Calculated properties

1. F₇IrPb [P-1, no. 2]: r2SCAN+rVV10 Bader partial charge averaged over Pb sites 1.67 e, Bader partial charge averaged over Ir sites 2.52 e, Bader partial charge averaged over F sites -0.60 e